When Zn3Bi2 (#164) is calculated with DFT (PBEsol), the mean density of states in a window of roughly ±0.2 eV centred on EF is 0.366 states/eV per atom.

When Fe5GaAl2 (#139) is calculated with DFT (PBEsol), the average volume per atom is 11.2 Å^3/atom.